Computed values

We ran PBE on TaGeSi (I4mm) and found that its volume is 16 Å³ per atom.
When KMnSe2 (R3m) is calculated with PBEsol (remark: not the ground state), the volume is 23 Å³ per atom.
When CdHg4S5 (R3m) is calculated with SevenNet-l3i5 (machine-learned potential), the volume is 27 Å³ per atom.
We ran PBE+D3(BJ) on Al4Se3S (P3m1) and found that its volume is 24 Å³ per atom.
When Ho2TbCr2Ge2 (Pbcm) is calculated with PBE, the volume is 21 Å³ per atom.
When InGa2Al2N5 (R3m) (+1.5% uniaxial strain parallel to [1-100]) is calculated with MACE-MPA-0+D3(BJ) (machine-learned potential), the volume is 12 Å³ per atom.
When TlGaBi2 (P4/mmm) is calculated with PET-OMAD-S (machine-learned potential), the volume is 28 Å³ per atom.
We ran EAM (force field) on PdCoNi2 (F-43m) and found that its volume is 12 Å³ per atom.